Computed values

ωB97M-V/SMD//B3LYP-D4 predicts that the third intermediate in the aqueous cleavage of the Si-O bond of Si(OSiH3)2(OH)-OSiH3 (a cluster model of SiO2) by HF with HCl (3 further explicit waters, etchant at 1 mol/L, its parts already together, associative path; at this point: adduct) has a Si-O Wiberg bond order (bond to the leaving group) of 0.34, an IAO partial charge of the central Si of 1.92 e, a leaving O atom charge (IAO) of -0.84 e and a Wiberg index of the Si–F bond just formed of 0.51.
ωB97M-V/SMD//B3LYP-D4 gives the second intermediate in the aqueous cleavage of the Si-O bond of Si(OH)2F-OSiH3 (a cluster model of SiO2) by acid hydrolysis with H3O⁺ (2 further explicit waters, etchant at 1 mol/L, associative path; at this point: adduct) a Si-O Wiberg bond order (bond to the leaving group) of 0.36, an IAO partial charge of the central Si of 1.94 e and a leaving O atom charge (IAO) of -0.83 e.
ωB97M-V/SMD//B3LYP-D4 predicts that the second transition state in the aqueous cleavage of the Si-O bond of Si(CH3)(OH)2-OSiH3 (a cluster model of a low-k organosilicate) by HCl (3 further explicit waters, etchant at 1 mol/L, its parts already together, associative path; at this point: Si-O breaks) has a Si-O Wiberg bond order (bond to the leaving group) of 0.21, an IAO partial charge of the central Si of 1.66 e and a leaving O atom charge (IAO) of -0.88 e.
ωB97M-V/SMD//B3LYP-D4 gives the intermediate in the aqueous cleavage of the Si-O bond of Si(OH)2(O⁻)-OSiH3 (a cluster model of SiO2 in an alkali) by F⁻ (3 further explicit waters, etchant at 1 mol/L, associative path; at this point: adduct) (remark: continuum solvation is poor at so high a charge) a Si-O Wiberg bond order (bond to the leaving group) of 0.52, an IAO partial charge of the central Si of 1.85 e, a leaving O atom charge (IAO) of -1.05 e and a Wiberg index of the Si–F bond just formed of 0.41.
ωB97M-V/SMD//B3LYP-D4 gives the third intermediate in the aqueous cleavage of the Si-O bond of Si(OSiH3)(OH)2-OSiH3 (a cluster model of SiO2) by HF (4 further explicit waters, etchant at 1 mol/L, associative path; at this point: adduct) a Si-O Wiberg bond order (bond to the leaving group) of 0.39, an IAO partial charge of the central Si of 1.92 e, a leaving O atom charge (IAO) of -0.86 e and a Wiberg index of the Si–F bond just formed of 0.52.
ωB97M-V/SMD//B3LYP-D4 gives the third transition state in the aqueous cleavage of the Si-O bond of Si(OH)3-OGa(OH)2(H2O) (a cluster model of a silicate of Ga) by HF (3 further explicit waters, etchant at 1 mol/L, associative path; at this point: Si-O breaks) a Si-O Wiberg bond order (bond to the leaving group) of 0.21, an IAO partial charge of the central Si of 1.96 e and a leaving O atom charge (IAO) of -0.87 e.
ωB97M-V/SMD//B3LYP-D4 gives the second transition state of Si-O bond rupture in the wet etching of SiO2 by aqueous OH⁻ (cluster model Si(OSiH3)2F-OSiH3) (3 further explicit waters, etchant at 1 mol/L, associative path; at this point: Si-O breaks) a Si-O Wiberg bond order (bond to the leaving group) of 0.17, an IAO partial charge of the central Si of 1.95 e and a leaving O atom charge (IAO) of -1.03 e.
ωB97M-V/SMD//B3LYP-D4 gives the third transition state in the aqueous cleavage of the Si-O bond of SiF3-OSi(OH)3 (a cluster model of SiO2) by water (helped by H3PO4) (3 further explicit waters, etchant at 1 mol/L, associative path; at this point: 2 H transfers) a Si-O Wiberg bond order (bond to the leaving group) of 0.45, an IAO partial charge of the central Si of 1.96 e and a leaving O atom charge (IAO) of -0.92 e.
ωB97M-V/SMD//B3LYP-D4 gives aqueous Si(OH)2-O in the ring Si(OH)2O(Si(OH)2O)2 (dash indicates the target bond, before onset of attack) a Si-O Wiberg bond order (bond to the leaving group) of 0.70, an IAO partial charge of the central Si of 1.97 e, a leaving O atom charge (IAO) of -1.02 e, a HOMO level of -11.566 eV and a lowest virtual orbital energy ε_L (possibly a diffuse state) of 0.391 eV.
ωB97M-V/SMD//B3LYP-D4 predicts that the third transition state for cleavage of the Si–O bond in the SiO2 cluster model SiF3-OSi(OH)2F by HF2⁻ in aqueous solution (3 further explicit waters, etchant at 1 mol/L, associative path; at this point: H transfer) has a Si-O Wiberg bond order (bond to the leaving group) of 0.40, an IAO partial charge of the central Si of 2.00 e and a leaving O atom charge (IAO) of -0.92 e.
ωB97M-V/SMD//B3LYP-D4 gives the third transition state in the aqueous cleavage of the Si-O bond of Si(OH)2-O in the ring Si(OH)2O(SiH2O)2 (a cluster model of strained SiO2) by HF with H3O⁺ (3 further explicit waters, etchant at 1 mol/L, its parts already together, associative path; at this point: Si-O breaks) a Si-O Wiberg bond order (bond to the leaving group) of 0.24, an IAO partial charge of the central Si of 1.96 e and a leaving O atom charge (IAO) of -0.86 e.
ωB97M-V/SMD//B3LYP-D4 predicts that the fourth transition state in the aqueous cleavage of the Si-O bond of Si(OH)F2-OH by F⁻ (3 further explicit waters, etchant at 1 mol/L, associative path; at this point: Si-O breaks) has a Si-O Wiberg bond order (bond to the leaving group) of 0.15, an IAO partial charge of the central Si of 1.97 e and a leaving O atom charge (IAO) of -0.77 e.
ωB97M-V/SMD//B3LYP-D4 predicts that the third transition state in the aqueous cleavage of the Si-O bond of Si(OCH2CH3)3-OCH2CH3 by water (3 further explicit waters, in pure water, associative path; at this point: Si-O breaks and 2 H transfers) has a Si-O Wiberg bond order (bond to the leaving group) of 0.49, an IAO partial charge of the central Si of 1.82 e and a leaving O atom charge (IAO) of -0.70 e.
ωB97M-V/SMD//B3LYP-D4 predicts that the intermediate in the aqueous cleavage of the Si-O bond of Si(CH3)(OH)2-OSiH3 (a cluster model of a low-k organosilicate) by water (helped by NH4⁺) (3 further explicit waters, etchant at 1 mol/L, associative path; at this point: adduct) has a Si-O Wiberg bond order (bond to the leaving group) of 0.55, an IAO partial charge of the central Si of 1.76 e and a leaving O atom charge (IAO) of -1.04 e.
ωB97M-V/SMD//B3LYP-D4 gives the first intermediate in the aqueous cleavage of the Si-O bond of Si(OSiH3)2(CH3)-OSiH3 (a cluster model of a low-k organosilicate) by water (helped by H2PO4⁻) (3 further explicit waters, etchant at 1 mol/L, associative path; at this point: adduct) a Si-O Wiberg bond order (bond to the leaving group) of 0.70, an IAO partial charge of the central Si of 1.76 e and a leaving O atom charge (IAO) of -1.01 e.
ωB97M-V/SMD//B3LYP-D4 predicts that the second intermediate in the aqueous cleavage of the Si-O bond of Si(OH)3-OGe(OH)3 (a cluster model of SiGe's oxide) by HF (3 further explicit waters, etchant at 1 mol/L, associative path; at this point: adduct) has a Si-O Wiberg bond order (bond to the leaving group) of 0.38, an IAO partial charge of the central Si of 1.93 e, a leaving O atom charge (IAO) of -0.81 e and a Wiberg index of the Si–F bond just formed of 0.53.
ωB97M-V/SMD//B3LYP-D4 predicts that the intermediate in the aqueous cleavage of the Si-O bond of SiH3-OH by H3PO4 (3 further explicit waters, etchant at 1 mol/L, associative path; at this point: adduct) has a Si-O Wiberg bond order (bond to the leaving group) of 0.22, an IAO partial charge of the central Si of 0.98 e and a leaving O atom charge (IAO) of -0.74 e.
ωB97M-V/SMD//B3LYP-D4 gives the second transition state in the aqueous cleavage of the Si-O bond of Si(OH)2-O in the ring Si(OH)2O(SiH2O) (a cluster model of strained SiO2) by acid hydrolysis with H3O⁺ (3 further explicit waters, etchant at 1 mol/L, associative path; at this point: H transfer) a Si-O Wiberg bond order (bond to the leaving group) of 0.67, an IAO partial charge of the central Si of 1.88 e and a leaving O atom charge (IAO) of -1.04 e.
ωB97M-V/SMD//B3LYP-D4 predicts that the first transition state in the aqueous cleavage of the Si-O bond of Si(CH2NH2)(OH)2-OSiH3 (a cluster model of a low-k film or a silane's monolayer) by HF2⁻ (3 further explicit waters, etchant at 1 mol/L, associative path; at this point: Si-F forms) has a Si-O Wiberg bond order (bond to the leaving group) of 0.64, an IAO partial charge of the central Si of 1.81 e, a leaving O atom charge (IAO) of -1.03 e and a Wiberg bond index of the forming Si–F bond of 0.20.
ωB97M-V/SMD//B3LYP-D4 predicts that the third transition state in the aqueous cleavage of the Si-O bond of Si(OH)3-OSiH3 (a cluster model of SiO2) by HF (4 further explicit waters, etchant at 1 mol/L, associative path; at this point: Si-O breaks) has a Si-O Wiberg bond order (bond to the leaving group) of 0.23, an IAO partial charge of the central Si of 1.94 e and a leaving O atom charge (IAO) of -0.86 e.
ωB97M-V/SMD//B3LYP-D4 gives the second intermediate in the aqueous cleavage of the Si-O bond of Si(C2H5)(OH)2-OSiH3 (a cluster model of a low-k film or a silane's monolayer) by HF (3 further explicit waters, etchant at 1 mol/L, associative path; at this point: adduct) a Si-O Wiberg bond order (bond to the leaving group) of 0.31, an IAO partial charge of the central Si of 1.83 e, a leaving O atom charge (IAO) of -0.85 e and a Wiberg index of the Si–F bond just formed of 0.52.
ωB97M-V/SMD//B3LYP-D4 predicts that the second transition state in the aqueous cleavage of the Si-O bond of Si(OH)F2-OSiH3 (a cluster model of SiO2) by NH2OH (by its O) (3 further explicit waters, etchant at 1 mol/L, associative path; at this point: Si-O forms) has a Si-O Wiberg bond order (bond to the leaving group) of 0.64, an IAO partial charge of the central Si of 1.92 e, a leaving O atom charge (IAO) of -1.02 e and a Wiberg bond index of the forming Si–O bond of 0.13.
ωB97M-V/SMD//B3LYP-D4 predicts that the first intermediate in the aqueous cleavage of the Si-O bond of Si(OSiH3)2(SiH3)-OSiH3 (a cluster model of silicon's native oxide) by HF with H3O⁺ (3 further explicit waters, etchant at 1 mol/L, its parts already together, associative path; at this point: adduct) has a Si-O Wiberg bond order (bond to the leaving group) of 0.67, an IAO partial charge of the central Si of 1.52 e, a leaving O atom charge (IAO) of -0.98 e and a Wiberg index of the Si–F bond just formed of 0.52.
ωB97M-V/SMD//B3LYP-D4 gives the second transition state in the aqueous cleavage of the Si-O bond of Si(OSiH3)2F-OSiH3 (a cluster model of SiO2) by HF2⁻ with NH4⁺ (3 further explicit waters, etchant at 1 mol/L, its parts already together, associative path; at this point: Si-O breaks and H transfer) a Si-O Wiberg bond order (bond to the leaving group) of 0.21, an IAO partial charge of the central Si of 2.00 e and a leaving O atom charge (IAO) of -0.88 e.
ωB97M-V/SMD//B3LYP-D4 predicts that the first transition state in the aqueous cleavage of the Si-O bond of Si(OCH3)2(CH2OC(O)(CH2CH2CH3))-OCH3 by OH⁻ (3 further explicit waters, etchant at 1 mol/L, associative path; at this point: Si-O forms and H transfer) has a Si-O Wiberg bond order (bond to the leaving group) of 0.64, an IAO partial charge of the central Si of 1.75 e, a leaving O atom charge (IAO) of -0.77 e and a Wiberg bond index of the forming Si–O bond of 0.22.
ωB97M-V/SMD//B3LYP-D4 gives the first intermediate in the aqueous cleavage of the Si-O bond of Si(OSiH3)2F-OSiH3 (a cluster model of SiO2) by water (helped by ethylenediamine) (3 further explicit waters, etchant at 1 mol/L, associative path; at this point: adduct) a Si-O Wiberg bond order (bond to the leaving group) of 0.51, an IAO partial charge of the central Si of 1.88 e and a leaving O atom charge (IAO) of -1.01 e.
ωB97M-V/SMD//B3LYP-D4 predicts that the intermediate in the aqueous cleavage of the Si-O bond of Si(OSiH3)2F-OSiH3 (a cluster model of SiO2) by HF (3 further explicit waters, etchant at 1 mol/L, associative path; at this point: adduct) has a Si-O Wiberg bond order (bond to the leaving group) of 0.65, an IAO partial charge of the central Si of 1.94 e and a leaving O atom charge (IAO) of -0.99 e.
ωB97M-V/SMD//B3LYP-D4 gives the third transition state in the aqueous cleavage of the Si-O bond of Si(OSiH3)2Cl-OSiH3 (a cluster model of SiO2) by water (3 further explicit waters, in pure water, associative path; at this point: H transfer) a Si-O Wiberg bond order (bond to the leaving group) of 0.43, an IAO partial charge of the central Si of 1.77 e and a leaving O atom charge (IAO) of -0.90 e.
ωB97M-V/SMD//B3LYP-D4 gives the second transition state of Si-O bond rupture in the wet etching of SiO2 by aqueous OH⁻ (cluster model Si(OH)3-OSiH3) (1 further explicit water, etchant at 1 mol/L, associative path; at this point: Si-O breaks) a Si-O Wiberg bond order (bond to the leaving group) of 0.25, an IAO partial charge of the central Si of 1.89 e and a leaving O atom charge (IAO) of -1.06 e.
ωB97M-V/SMD//B3LYP-D4 predicts that the second transition state in the aqueous cleavage of the Si-O bond of Si(OH)-O at a corner of the cage Si4O6, whose other corners bear H (a cluster model of SiO2) by OH⁻ (3 further explicit waters, etchant at 1 mol/L, associative path; at this point: Si-O breaks) has a Si-O Wiberg bond order (bond to the leaving group) of 0.29, an IAO partial charge of the central Si of 1.86 e and a leaving O atom charge (IAO) of -1.05 e.
ωB97M-V/SMD//B3LYP-D4 gives the fourth transition state in the aqueous cleavage of the Si-O bond of Si(OSiH3)F2-OSiH3 (a cluster model of SiO2) by NH2OH (by its O) (3 further explicit waters, etchant at 1 mol/L, associative path; at this point: Si-O breaks) a Si-O Wiberg bond order (bond to the leaving group) of 0.12, an IAO partial charge of the central Si of 1.93 e and a leaving O atom charge (IAO) of -0.89 e.
ωB97M-V/SMD//B3LYP-D4 gives the second transition state in the aqueous cleavage of the Si-O bond of SiF2-O in the ring SiF2O(SiH2O)4 (a cluster model of SiO2) by acid hydrolysis with H3O⁺ (3 further explicit waters, etchant at 1 mol/L, associative path; at this point: H transfer) a Si-O Wiberg bond order (bond to the leaving group) of 0.47, an IAO partial charge of the central Si of 1.99 e and a leaving O atom charge (IAO) of -0.90 e.